First-principles data

1. formation of the SiFClBr⁺/I⁻ ion pair in electron collisions with free SiFClBrI molecules: B2GP-PLYP-D3(BJ)//ωB97X-D3(BJ) (remark: not checked against measurements) thermodynamic threshold (T = 0 K) 8.21 eV
2. substitutional In atom in the top layer of Cu(100): rev-vdW-DF2 vertical offset of In above the highest atoms of the clean substrate 0.57 Å, In displacement from the ideal lattice site 0.57 Å, distance from the indium atom to its nearest copper neighbor 2.65 Å, AIM atomic charge q_In 0.32 e, maximum displacement of the host atoms 0.05 Å
3. amorphous multicomponent oxide with In, Ga and Zn cations in a mole ratio of 1:1:2, Ga atom (bonded to 4 O; 3.83 Å from the defect) at interstitial H (charge +1; as a hydroxyl; nearest metals Zn at 2.3 Å, Zn at 2.6 Å, Zn at 2.6 Å, In at 2.7 Å and In at 2.8 Å): LAK on r2SCAN geometries (remark: such values missed their lab check; a learned potential made the glass) gallium-71 quadrupolar coupling C_Q 13.5 MHz
4. lone Pb atom on a substrate-free h-BN monolayer having a single vacancy at an N site, adsorbed from above, 71-atom sheet supercell: HSE06+rVV10 on r2SCAN+rVV10 geometries energy of the highest occupied state referenced to the atom-side vacuum level -4.81 eV, energy of the lowest unoccupied state referenced to the atom-side vacuum level -3.17 eV
5. cubic rocksalt (B1) AlN with 16.7% gallium substitution on the cation sublattice, zero pressure, one Al40Ga8N48 SQS: HSE06 on r2SCAN+rVV10 geometries (remark: the same calculation in r2SCAN+rVV10 missed its lab check) relative energy with respect to the wurtzite phase 426.9 meV per formula unit
6. a 4-atom Mo cluster on hydroxylated monoclinic HfO2(-111), with 2.3 terminal OH and 2.3 bridging OH per nm², lowest form found, unreacted with the surface: HSE06+D3(BJ)//r2SCAN+rVV10 (remark: the same calculation in r2SCAN+rVV10 missed its lab check; rests on an intact structure that is metastable against reacting with the surface; the program warned about an electronic state) energy per atom to break the cluster up completely into isolated adatoms on the surface 1.73 eV, E_b/n relative to isolated gas-phase atoms (positive = bound) 3.11 eV, fragmentation energy, N → 2 + 2 atoms, both fragments adsorbed 2.52 eV
7. nickel monosilicide (NiSi) [Pnma, #62], freestanding [001]-oriented nanowire, 0.57 nm in diameter,, wire stoichiometry Ni6Si6, 12 atoms in the 1D unit cell: r²SCAN (remark: not checked against measurements; partly reconstructed from the ideal cut; magnetic here, unlike the bulk, perhaps spuriously) formation energy per atom relative to the parent bulk crystal at 0 K 1.138 eV per atom, excess energy normalized by the nominal surface area at 0 K 2.19 J m-2
8. HfZrO4 [Pc], Sc on Hf's site next to interstitial H, polar orthorhombic phase, Hf and Zr in alternate (001) planes, charge +1, C1 symmetry: PBEsol at r2SCAN's lattice d(H–O) at the defect 0.995 Å, H···A distance (A = nearest acceptor faced by the defect H, here O) 1.82 Å
9. aqueous cleavage of the B-O bond of [B(OH)F2-OSiH3]⁻ (a cluster model of borosilicate glass) by acid hydrolysis with H3O⁺, dissociative mechanism, 3 additional explicit waters, etchant concentration 1 mol/L: r2SCAN-D4/SMD//B3LYP-D4 (remark: this method missed its lab check) reactant-complex free energy at 25 °C, referenced to the free reactants -1.9 kJ mol⁻¹, Gibbs energy of the first transition state relative to the separated reactants (B-O breaks, 25 °C) 48.4 kJ/mol, free energy of the bond-cleaved intermediate (no replacement group bound) with respect to the isolated reactants at 25 °C 42.5 kJ mol⁻¹, Gibbs free energy change from the separated reactants to the product complex at 25 °C 7.4 kJ mol⁻¹
10. hydroxylated (0001) surface of α-Al2O3 with a bridging OH density of 15.3 nm⁻², surface O atom (bonded to H and 2 Al, and to Zn of the adsorbate; donating 2 H bonds to O; level with the adsorbate-free surface's top heavy atom) beside intact adsorbed ZnEt2, adsorbed at an areal density of 0.73/nm²: HSE06 ΔSCF on r2SCAN+rVV10 geometries (remark: its lab check passed, but had no case like this) BE(O 1s) relative to E_vac of the surface prior to adsorption (single-line experimental calibration) 535.72 eV, O 1s binding energy shift relative to the substrate peak 1.56 eV
11. surface decomposition of SiH3Br* to SiH3* + Br* on the Si termination of tetragonal-phase WSi2(112): harmonic transition-state theory on optB88-vdW//rev-vdW-DF2 (remark: the same calculation in rev-vdW-DF2 missed its lab check on barriers) log₁₀ of the forward rate constant k_f (s⁻¹) at 200 °C 9.4, log₁₀ of the forward rate constant k_f (s⁻¹) at 300 °C 9.8, log₁₀ of the forward rate constant k_f (s⁻¹) at 400 °C 10.1, 300 °C reverse rate constant per site at unit coverages, log10(k/s⁻¹) -1.7, base-10 logarithm of the reactive sticking coefficient at 300 °C -1.9
12. cyclo[CH2CHCHCHCHCH](ads) on Co(0001): RPBE//rev-vdW-DF2 (remark: the same calculation in rev-vdW-DF2 missed its lab check) energy of formation from CH4(g) and H2(g) 7.31 eV
13. gaseous ZrF2(NMe2)⁺, singlet, cation of: (dimethylamido)difluorozirconium: ωB97X-D3(BJ) net atomic charge of zirconium in the Hirshfeld scheme 1.28 e, Hirshfeld partial charge on each fluorine atom -0.22 e, Hirshfeld charge on the NMe2 ligand 0.17 e
14. HfO2:Si (Pca2₁, Si on 6.25% of cation sites), (001) layer strained biaxially by +1%, random alloy modelled by a single Hf30Si2O64 SQS, no domain walls, long axis as 1 and polarization direction as 3, fluorite taken as the nonpolar reference: GGA-PBEsol (remark: not checked against measurements; the polar phase is strongly distorted) out-of-plane d33,f of a substrate-clamped film -5.16 pm/V
15. Al2NiSc [Cmcm, #63], monocrystalline with (011) top facet, current flow in the plane of that facet and normal to [100], zero surface specularity: r2SCAN + a Boltzmann size-effect model (remark: not checked against measurements; its bulk resistivity comes from a calculation that missed its lab check) ρ_film (5 nm, 295 K) 45.5 μΩ-cm, ρ_film (10 nm, 295 K) 34.0 μΩ-cm, ρ_film (20 nm, 295 K) 27.9 μΩ-cm
16. gaseous Ge(SH)2, name: bis(sulfanyl)germanium: CCSD(T)//ωB97X-D3(BJ) (remark: not checked against measurements) ionization energy without geometry relaxation 9.33 eV, adiabatic IE 9.00 eV, vertical EA 0.60 eV, electron affinity E(optimized neutral) − E(optimized anion) 0.91 eV, vertical electron detachment energy of the anion 1.44 eV
17. Al6Re [Cmcm]: RPBE + defect scattering theory (remark: not checked against measurements; this defect holds the excess only below a site fraction of about 9e-05 at 400 °C; only the initial slope, as a whole at.% may add far less) residual resistivity per at.% excess Al in the dilute limit, with Re vacancies as the compensating defect 111 μΩ-cm
18. the reaction SiF2I* → SiFI* + F* on Si-terminated C49-TiSi2(021) (axes a < c < b): harmonic transition-state theory on rev-vdW-DF2 (remark: this method missed its lab check on barriers) 300 °C reverse rate constant per site at unit coverages, log10(k/s⁻¹) 6.7
19. polar orthorhombic HfO2 (space group Pca2_1) with 6.25% of the cations replaced by Ca and 6.25% by Mo, zero pressure, one Hf28Ca2Mo2O64 SQS: r2SCAN+rVV10 Q_Bader(Ca), mean 1.58 e, Q_Bader(Hf), mean 2.73 e, Q_Bader(Mo), mean 2.85 e, Q_Bader(O), mean -1.33 e
20. free-standing wurtzite (P6_3mc) ZnO(0001) slab with 10 cation layers, without adsorbed species: r2SCAN+rVV10 (remark: not checked against measurements; the relaxation didn't fully converge; unsure, as the film's gap is nearly or fully closed in r2SCAN+rVV10) E_vac at the face with positive polarisation charge referenced to E_vac at the face with negative polarisation charge -3.43 eV
21. one Sr atom on free-standing graphene with a divacancy whose 4 rim atoms each carry one H, where it lands: r2SCAN+rVV10 (remark: this method missed its lab check) normal distance to the central plane of the 2D layer 2.18 Å
22. ThCr2Si2-type YIr2Si2, (001) single crystal, transport along [100], fully diffuse surface scattering (p = 0): r2SCAN + a Boltzmann size-effect model (remark: not checked against measurements; its bulk resistivity comes from a calculation that missed its lab check) 295 K resistivity of a square nanowire, 5 nm × 5 nm cross-section 74.6 μΩ-cm, 295 K resistivity of a square nanowire, 10 nm × 10 nm cross-section 49.9 μΩ-cm, 295 K resistivity of a square nanowire, 20 nm × 20 nm cross-section 37.1 μΩ-cm
23. amorphous multicomponent oxide with In, Ga and Zn cations in a mole ratio of 2:3:1, In atom (neighbours O at 2.06, 2.09, 2.17, 2.21, 2.22 and 2.31 Å; nearest metal Ga at 3.26 Å), sample 2, generated by quenching, no defect introduced: LAK ΔSCF on r2SCAN geometries (remark: not checked against measurements; a learned potential made the glass) In 3d XPS binding energy shift vs. the mean over In atoms in the defect-free film -0.65 eV
24. NiCl2(s) [R-3m], etch reaction NiCl2(s) + 2 NH3(g) → NiCl2(NH3)2(g): HSE06-D3(BJ)//r2SCAN+rVV10 (remark: only r2SCAN+rVV10 has a lab check's verdict; another spin state is close in energy) net reaction energy per atom removed 0.30 eV
25. an isolated pair of neutral Be and Sc atoms, lowest electronic state found: scalar-relativistic r2SCAN highest occupied molecular orbital (HOMO) energy at r = 0.07 Å -3.82 eV, highest occupied molecular orbital (HOMO) energy at r = 0.1 Å -3.49 eV, highest occupied molecular orbital (HOMO) energy at r = 0.125 Å -3.77 eV, highest occupied molecular orbital (HOMO) energy at r = 0.15 Å -3.82 eV, highest occupied molecular orbital (HOMO) energy at r = 0.2 Å -3.87 eV, highest occupied molecular orbital (HOMO) energy at r = 0.25 Å -3.81 eV
26. LaCl3(10-10) surface, reaction La(CH3)* + Cl* + CH4(g) → La(CH3)2* + HCl(g) at a top La atom (originally bonded to 8 Cl), in-plane supercell area: 1.96 nm2: r2SCAN+rVV10 (remark: not checked against measurements) energy change on ligand uptake 3.04 eV
27. XeF2 adsorbed on bare α-quartz SiO2(0001) with siloxane-bridge termination, molecular adsorption, coverage 0.70 nm⁻²: RPBE-D3//r2SCAN+rVV10 (remark: not checked against measurements) binding energy to the surface (negative if bound) -0.28 eV
28. the reaction cyclo[C(CH2CH3)CH2CH2CHCHCH]* → cyclo[C(CH2CH3)CH2CHCHCHCH]* + H* on Mo(321): r2SCAN+rVV10//rev-vdW-DF2 (remark: not checked against measurements) reaction energy for separately adsorbed reactants and products -0.63 eV
29. m-HfO2 (P21/c) with Zr on 50% of cation sites, dopants filling adjacent cation planes in turn normal to the polar-phase b axis, Hf16Zr16O64 cell at its equilibrium lattice parameters: r²SCAN shortest edge length of the pseudo-cubic unit cell 5.133 Å, median of the three pseudocubic lattice parameters 5.203 Å, pseudocubic long-axis length 5.312 Å
30. the gas-phase dissociative electron attachment e⁻ + AlBr → Al + Br⁻: ωB97M-V//ωB97X-D3(BJ) (remark: not checked against measurements) thermodynamic threshold (T = 0 K) 1.30 eV
31. HCOOH* dissociation to CHOH* and O* on the PhEt-covered Ru(0001) surface (1.3 PhEt/nm²), 1.59 nm² cell, PhEt: ethylbenzene: r2SCAN+rVV10//rev-vdW-DF2 (remark: not checked against measurements; an adsorbed state may be short-lived) reaction energy for separately adsorbed reactants and products -0.65 eV
32. a-InGaZnO4 (cooling rate 270 K/ps), O atom (bonded to 1 In, 2 Ga and 1 Zn; 2.89 Å from the defect) at interstitial H (charge -1; as H on metal; nearest metals Zn at 1.7 Å, In at 1.9 Å, Zn at 2.6 Å, Ga at 2.8 Å and Ga at 3.0 Å): r²SCAN (remark: not checked against measurements; a learned potential made the glass; usually not the lowest form at this charge; without the cell's charged background, about 0.2 eV higher per unit of positive charge; with the core hole its sign may differ) O 1s binding energy shift in the initial-state approximation, relative to the O mean in the pristine film 0.47 eV, O 1s binding energy shift in the initial-state approximation, relative to the same atom without the defect -0.13 eV